SbAsTe3 (space group R3m); rev-vdW-DF2; formation energy from the elements: -0.05 eV/atom
RbMg6AlGe3O13(OH)F (space group P-1); DFT-r2SCAN; compression modulus: 65 GPa
Hg3Ga2S6 (space group P2_1); DFT-r2SCAN; atomic volume: 24.1 Å3/atom
Sr2CuAsTe (space group P6_3/mmc); r²SCAN+rVV10; compression modulus: 52 GPa
UO2(SO4) (space group P2_1/c), (010) facet; r²SCAN+rVV10; surface formation energy: 0.48 J/m^2
AcTaO4 (space group I41/a); r²SCAN's harmonic phonons; fixed-lattice zero-point renormalisation (ZPR) of the bandgap using r2SCAN phonons: -636 meV; band gap renormalization at 300 K (fixed lattice, r2SCAN phonons): -903 meV
MgZr (space group P4/nmm); DFT-r2SCAN; net spin moment: 0.00 μB/atom
RbNdF4 (space group R-3m); r²SCAN+U (remark: 4f levels left out); calculated VBM–CBM gap: 7.36 eV